Pb6STeSe4 [Cm] by PBEsol => ΔH_mix relative to Pb6STe5 (C2/m) and Pb6SSe5 (C2/m) 3.668 meV atom⁻¹